First-principles data

formula	symmetry	method	ΔEf [eV atom⁻¹]
CuSc₂TaN₄	P6₃/mmc	r2SCAN	-1.22